First-principles data

## titanium(IV) carbonate (No. 14), (001) surface
r²SCAN+rVV10 results
surface energy: 0.8 J/m²

## inverse perovskite Tm<sub>3</sub>InN, (111) surface
r²SCAN results
surface energy: 1.6 J/m²

## Ba<sub>8</sub>PbZn<sub>15</sub>O<sub>24</sub> (No. 42), (111) surface
r²SCAN results
surface energy: 0.7 J/m²

## In<sub>8</sub>Se (No. 139), (332) surface
r²SCAN results
surface energy: 0.2 J/m²

## WCr2 (I4/mmm), (103) surface, no spin
r²SCAN results
surface energy: 3.5 J/m²

## Sc3BO6 (Pnma), (110) surface
r²SCAN results
surface energy: 1.4 J/m²

## CdInSbTe (No. 31), (122) surface
r²SCAN+rVV10 results
surface energy: 0.5 J/m²

## Ag<sub>8</sub>In<sub>3</sub> (No. 12), (112) surface
r²SCAN results
surface energy: 0.8 J/m²

## Heusler Pd<sub>2</sub>HfAl (No. 225), (110) surface
r²SCAN results
surface energy: 1.6 J/m²

## CsLaMgTe3 (Cmcm), (010) surface
r²SCAN+rVV10 results
surface energy: 0.3 J/m²

## InI<sub>2</sub>Br (No. 1), (10-1) surface
r²SCAN+rVV10 results
surface energy: 0.2 J/m²

## UNi<sub>4</sub>Zn (No. 216), (210) surface
r²SCAN results
surface energy: 2.0 J/m²

## Ba<sub>6</sub>Ni<sub>5</sub>O<sub>15</sub> (No. 155), (10-11) surface
r²SCAN results
remark: may be polar
surface energy: 0.9 J/m²

## YTaGe (P4/nmm), (001) surface
LDA results
surface energy: 1.0 J/m²

## CeIr<sub>2</sub> (No. 227), (311) surface
GGA-PBEsol results
surface energy: 2.1 J/m²

## SrCeN<sub>2</sub> (No. 166), (10-14) surface
r²SCAN results
surface energy: 0.7 J/m²

## Sm<sub>2</sub>Cd<sub>3</sub>Sn<sub>3</sub> (No. 47), (010) surface
r²SCAN+rVV10 results
surface energy: 0.9 J/m²

## PrAsO4 (I41/a), (213) surface
r²SCAN results
surface energy: 1.1 J/m²

## ScHfTaO<sub>6</sub> (No. 150), (10-11) surface
r²SCAN results
surface energy: 1.5 J/m²

## molybdenum(IV) telluride (No. 31), (001) surface
r²SCAN results
surface energy: 0.0 J/m²

## potassium dititanate (No. 12), (111) surface
r²SCAN+rVV10 results
surface energy: 0.7 J/m²

## InSnS<sub>3</sub> (No. 162), (10-12) surface
r²SCAN+rVV10 results
surface energy: 0.2 J/m²

## Ag3SnTe3 (P21/c), (101) surface
r²SCAN results
remark: perhaps lowered by a distortion
surface energy: 0.2 J/m²

## CoIn<sub>3</sub>Al<sub>8</sub>Sb<sub>12</sub> (No. 1), (11-1) surface
r²SCAN+rVV10 results
surface energy: 0.8 J/m²

## LiCaSb (No. 62), (100) surface
r²SCAN results
surface energy: 0.8 J/m²

## C14 YMg<sub>2</sub> (No. 194), (11-21) surface
r²SCAN results
surface energy: 1.0 J/m²

## Nb<sub>4</sub>NiSi (No. 124), (112) surface, ISPIN = 1
r²SCAN results
surface energy: 2.5 J/m²

## CsAuTe (Pmma), (011) surface
r²SCAN+rVV10 results
surface energy: 0.3 J/m²

## A15 Mo3Si (Pm-3n), (100) surface
r²SCAN+rVV10 results
surface energy: 3.1 J/m²

## Zr2S3 (Fddd), (013) surface
r²SCAN results
surface energy: 0.6 J/m²

## CoTh<sub>3</sub>Te<sub>2</sub> (No. 12), (10-1) surface, ISPIN = 1
r²SCAN results
surface energy: 0.8 J/m²

## TlTi<sub>8</sub>Nb<sub>8</sub>Sb<sub>7</sub>O<sub>48</sub> (No. 1), (110) surface
r²SCAN results
surface energy: 0.9 J/m²